Calculated properties

Formula & Symmetry & System & Theory & Remark & Mean phonon-defect scattering rate (2 THz) [ns⁻¹] & Mean phonon-defect scattering rate (3 THz) [ns⁻¹] & Mean phonon-defect scattering rate (4 THz) [ns⁻¹] & Mean phonon-defect scattering rate (6 THz) [ns⁻¹] & Mean phonon-defect scattering rate (8 THz) [ns⁻¹] & Mean phonon-defect scattering rate (12 THz) [ns⁻¹] \\
\hline
3C-SiC & F-43m & Nb on Si's site, charge +1, no free-carrier scattering, 1e20 defects/cm³ & HSE06 (partly with r²SCAN force constants) + T-matrix and Boltzmann transport & the same calculation in r2SCAN missed its lab check on dopants that give free carriers; the defect's scattering is probably a little low; from a small supercell, whose images affect the defect strongly & 0.70 & 5.7 & 47 & 280 & 100 & 67 \\